Calculated properties

Calculations on a cubic NiAg<sub>3</sub>(111) slab (Pm-3m, #221) (9.2 Å film) with DFT (PBEsol) (remark: doubtful: it includes the strain energy of another functional's geometry) yield a γ<sub>surf</sub> of 1.17 J m-2. Calculations on trigonal In<sub>2</sub>Ga<sub>4</sub>N<sub>3</sub>As<sub>3</sub> (P3m1, #156) with WC yield an average DOS within approximately ±0.4 eV of the Fermi level of 0.129 states/eV per atom. Calculations on the neutral hydrogen interstitial in rhombohedral Y<sub>2</sub>O<sub>3</sub> (R-3c, #167) (30-atom cell) with WC yield a cell spin magnetic moment of 1 μ_B and a maximum local spin moment of 0.166 μ_B. With DFT (PBE), we obtain for a neutral iron-on-silicon antisite (site 1 of 2) in tetragonal MnFe<sub>2</sub>Co<sub>6</sub>Si<sub>3</sub> (I4/mmm, #139) (24-atom cell) a cell spin magnetic moment of 35.99 μ_B and a maximum local spin moment of 3.045 μ_B. Calculations on an orthorhombic VTaO<sub>4</sub>(100) slab (Cmmm, #65) (6.6 Å film) with DFT-LDA yield a work function of 4.75 eV. Calculations on a neutral Se vacancy in a sheet of WSeTe (36-atom cell) with PBE0@PBE (remark: doubtful) yield an electron affinity χ of 3.55 eV. Calculations on monoclinic La<sub>3</sub>LuO<sub>6</sub> (Cm, #8) with SevenNet-l3i5 (machine-learned potential) yield a cell volume per atom of 16.0 Å³/atom. With DFT (PBEsol), we obtain for an alpha-GeTe(11-20) slab (R3m, #160) (4.2 Å film) an ionisation energy of 4.59 eV. Calculations on rhombohedral BiAlO<sub>3</sub> with SevenNet-l3i5 (machine-learned potential) yield a ΔH<sub>f</sub> of -2.09 eV atom⁻¹. Calculations on a tetragonal Mg<sub>4</sub>ZnO<sub>5</sub>(110) slab (I4/mmm, #139) (6.3 Å film) with revPBE+D3(BJ) yield an electron affinity χ of 1.68 eV. With DFT (r2SCAN), we obtain for the (010) surface of NaO2 (Pnnm) (13.9 Å film) an average DOS within approximately ±0.2 eV of the Fermi level of 0.994 states/eV per atom. With DFT (r2SCAN), we obtain for an orthorhombic W<sub>3</sub>Mo<sub>2</sub>(010) slab (Fmmm, #69) (4.5 Å film) a γ<sub>surf</sub> of 3.17 J m-2. Calculations on the (11-20) surface of Co2Pd (P-3m1) (3.9 Å film) with DFT (PBE) yield a work function of 4.53 eV. Calculations on cubic RuIr<sub>3</sub> (Pm-3m, #221) with DFT (PBE) yield a calculated band gap of 0.00 eV. Calculations on an orthorhombic TiIrSi<sub>2</sub>(010) slab (Pmc2<sub>1</sub>, #26) (13.9 Å film) with vdW-DF-cx (remark: doubtful: it includes the strain energy of another functional's geometry) yield a γ<sub>surf</sub> of 2.07 J m-2. With DFT (r2SCAN), we obtain for a cubic GdPt<sub>3</sub>(111) slab (Pm-3m, #221) (4.7 Å film) a work function of 3.91 eV.